DFT results

## reaction Ti(N(CH3)2)3(Cp)* → Ti(CH3NCH2)(N(CH3)2)2(Cp)* + H* on Si-terminated C54-TiSi2(111)
RPBE//rev-vdW-DF2 results
remark: this method puts whole depositions too far uphill
ΔEr (each adsorbed species calculated separately): 0.32 eV

## gallium phosphide (GaP), H_i center, charge 0, spin 1/2, about C3v symmetry, nucleus: Ga with 4 P at 2.35 to 2.38 Å and 1 H at 2.53 Å, 3.9 Å from the atom with the most spin, mean of 3 alike
HSE06 results
remark: this charge is never the stable one
Voronoi spin population of the atom: 0.033 electrons
local s-channel spin population (PAW-sphere projection): 0.015 electrons
integrated p spin density inside the atomic PAW sphere: 0.019 electrons
d-orbital spin population in the atom's PAW sphere: 0.002 electrons